Calculated properties

| Crystal | Symmetry | System | Theory | Remark | Isotropic ⁹¹Zr HFCC [MHz] |
|---|---|---|---|---|---|
| ordered Hf₀.₅Zr₀.₅O₂ | Pc, no. 7 | La on the Zr site (LaZr), polar orthorhombic phase, Hf and Zr in alternate (001) planes, charge +1, spin 1, about C1 symmetry, nucleus: Zr with 7 O at 2.02 to 2.28 Å, 6.76 Å from the atom with the most spin | DD-PBE0 on HSE06 geometries | a lower, rearranged state exists; the defect's images may have set the spin's place; the isotropic part is numerically unsure by about 3 MHz; the isotropic part lacks core polarization | 7.43 |
| baddeleyite (zirconium oxide) | - | Zr self-interstitial (Zrᵢ), charge -1, spin 1/2, about C1 symmetry, nucleus: Zr with 7 O at 2.10 to 2.36 Å and 1 Zr at 2.63 Å, 5.11 Å from the atom with the most spin | PBEsol on HSE06 geometries | hardly checked against measurements for such a metal; much of the isotropic part may be the PAW potential's error; the isotropic part is numerically unsure by about 3 MHz; the orbital term is left out, and may be large; the isotropic part lacks core polarization | 14.4 |